Calculated properties

| crystal | method | remark | result |
|---|---|---|---|
| Pd4Se(100) on a cubic LaAlO3(110) substrate | r2SCAN+rVV10 | this method failed a lab check: work of separation | work of separation 1.54 J/m² |
| Im-3m W(110) on I4/mcm Ni2B(110) | r2SCAN+rVV10 | - | work of separation 5.27 J/m²; shortest distance across 2.33 Å; contact potential 0.142 eV |
| tetragonal GeO2(110) on a Ba2CaWO6(110) substrate | r2SCAN+rVV10 | - | work of separation 1.60 J/m²; shortest distance across 1.77 Å; interface dipole 3.77 eV |
| LiAlGe(100) on a monoclinic Ga2O3(100) substrate, lattice match 2 | r2SCAN+rVV10 | - | work of separation 0.984 J/m²; shortest distance across 1.84 Å |